Calculated properties

Formula	Symmetry	System	Theory	Result
ZnMnFe4O8	F-43m	-	r2SCAN+U and HSE06	elastic constant (C11) 243 GPa; elastic constant (C12) 147 GPa; elastic constant (C44) 88.8 GPa
K2Pb(SO4)2	R-3m	holes	r2SCAN+SOC	Seebeck coefficient at 600 K (doping 1e+18 per cm³) 776 μV/K; Seebeck coefficient at 600 K (doping 1e+19 per cm³) 578 μV/K; Seebeck coefficient at 600 K (doping 1e+20 per cm³) 380 μV/K; Seebeck coefficient at 600 K (doping 1e+21 per cm³) 178 μV/K
SrYAgSeS2	Cmcm	-	r²SCAN	highest polar longitudinal frequency 287 cm-1
ThSe3	P21/m	-	r2SCAN and r2SCAN+rVV10	electronic permittivity 6.44; ionic permittivity 3.63; refractive index 2.54; birefringence 0.423; reflectance below the gap 0.189; electronic polarisability 17.9 Å³ per formula unit
C8H9F8N4NiSb	P4/nmm	-	r2SCAN+rVV10	highest phonon frequency 3244 cm-1; mean phonon frequency 887 cm-1; Debye temperature of the mean phonon frequency 1702 K; widest phonon gap 1552 cm-1; zero point energy 165.0 meV/atom; isochoric specific heat at 298 K 0.762 J/(g K)
W3Te4Se2	P-6m2	-	HSE06	electronic permittivity 12.4; refractive index 3.52; birefringence 1.485; reflectance below the gap 0.311; electronic polarisability 42.0 Å³ per formula unit
L12 Pt3Ag	Pm-3m	-	r²SCAN	mean phonon frequency (Pt) 109 cm-1; mean phonon frequency (Ag) 156 cm-1
CaSnO3	R-3	mobile electrons	PBEsol on HSE06 bands	drift mobility at 300 K 150 cm²/(V s); weighted mobility at 300 K 35 cm²/(V s); diffusion coefficient at 300 K 3.9 cm²/s; momentum relaxation time at 300 K 33 fs; acoustic branches share of resistance to nearest 5 percent 0.00; conductivity mass at 300 K 0.39 m_e
DyZn2	Imma	-	r²SCAN	plasma energy (a) 4.8 eV; plasma energy (b) 3.9 eV; plasma energy (c) 4.0 eV
Ba3Hf2O5S2	I4/mmm	at 600 K	r²SCAN	lattice thermal conductivity within one 100 nm grain (a) 2.5 W/(m K); lattice thermal conductivity within one 100 nm grain (b) 2.5 W/(m K); lattice thermal conductivity within one 100 nm grain (c) 0.88 W/(m K)
1T-PtTe2	-	-	r2SCAN+rVV10	percent change of axes for 1 percent of volume (a) 0.07; percent change of axes for 1 percent of volume (c) 0.85
Ba2GeS4	P21/m	-	HSE06	electronic permittivity 4.57; refractive index 2.14; birefringence 0.043; reflectance below the gap 0.131; electronic polarisability 24.8 Å³ per formula unit